Simulation summary

tetragonal hafnia, at 20 GPa by DFT-PBE -> wavenumber of the lowest-lying optical phonon at the Brillouin zone centre (negative if imaginary) 119.5 cm^-1, ε∞ (isotropic average) 5.111; vs measured: HfO2 (phase not stated) at ambient pressure: electronic permittivity 4 (from refractive index squared)
NiFe7 (space group P-6m2), -3% uniaxial strain along [0001], other dimensions held by DFT-PBEsol -> net magnetization 0.12 μB per atom
Co3Cr3O8 (space group R-3m) by PBE+U -> net magnetization 0.21 μB per atom
V2Ta3Hf2C7 (space group R3m) by MACE-MPA-0 (machine-learned potential) -> wavenumber of the lowest-lying optical phonon at the Brillouin zone centre (negative if imaginary) 67.30 cm^-1
TiSiC2 (space group Cm), at 2 GPa by DFT-PBE (remark: doubtful) -> CBM effective mass 1.63 m₀
KNbO3 (potassium niobate) (space group Pm-3m), +1.5% shear strain between [001] and [110] by DFT-PBE -> ΔE vs. the undeformed cell 0.866 meV atom⁻¹, shear component of the stress tensor 1.407 GPa
Ge2NCl, 2D sheet, -1% biaxial strain in its plane by DFT-PBE -> valence band maximum below the vacuum level 4.69 eV
AgIn (space group R-3m) by DFT-PBE -> mean magnitude of the group velocity on the Fermi surface 12.10 10⁵ m/s, ΔE (vs. P4mm phase) -2.04 meV atom⁻¹
Cd2SeTe (space group R3m), +2.4% biaxial strain in the (0001) plane, other dimensions held by PET-OMat-S+D3(BJ) (machine-learned potential) -> wavenumber of the lowest-lying optical phonon at the Brillouin zone centre (negative if imaginary) 30.66 cm^-1
Tb5Fe2Zn2In2 (space group Pbam) by DFT-PBE -> E_f -0.24 eV/atom
SrSbSe2H, 2D sheet by DFT-PBEsol -> vertical height h between the lowest and highest atoms 10.94 Å, lattice constant a 4.057 Å, average nearest-neighbor distance at the 4-coordinate H site 2.473 Å
K3MoCl6 (space group Fm-3m) by DFT-PBE -> net magnetization 0.30 μB per atom